Calculations on orthorhombic Cd₃Se₂S [Cmc2₁] with r²SCAN yield a G of 16 GPa and a Young's modulus of 43 GPa.
Calculations on the (001) surface of ZrGeO4 [I41/a] with r²SCAN+rVV10 yield an E_surf of 1.39 J/m².
Calculations on monoclinic Na₂Tl₃Cd₂Te₅ [C2/m] (start: r²SCAN) with G0W0 from r²SCAN yield a quasiparticle renormalization factor Z at E_F from G₀W₀ on top of r²SCAN of 0.665, a G0W0/r2SCAN relative band narrowing at E_F of -7 % and a width of the occupied bands in r²SCAN-based single-shot GW of 6.49 eV.
Calculations on monoclinic Sc₂GeTe₄ [C2/m] with r²SCAN with the gap of HSE06, with independent particles yield a highest principal refractive index n_max (λ → ∞) of 3.74 and a Wemple–DiDomenico oscillator energy of 2.8 eV.
With r²SCAN, we obtain for Sc3MgRh4 [Im-3m] a G of 67 GPa and a Young's modulus of 173 GPa.
With r²SCAN, we obtain for tetragonal ScTi₄N₅ [I4/m] a volumetric mass density of 5.19 g cm⁻³, a decomposition energy ΔE_d (compound minus competing phases) of 16 meV/atom, an E_coh per atom of 6.65 eV atom⁻¹ and a N(E_F) of 0.40 per eV per atom.
With r²SCAN, we obtain for tetragonal Hf₄CoGa [P4/nbm] a largest site-resolved magnetic moment of 1.15 Bohr magnetons, a μ_0M of 0.02 T, an abs(P(E_F)) of 18 % and a magnetic energy difference ΔE = E_other − E_FM (lowest-energy other order) of 11 meV per magnetic atom.
Calculations on tetragonal Ti₂NbBi [P4₂/mmc] with DFT-LDA yield a total magnetic moment per atom of 0.00 μ_B/atom.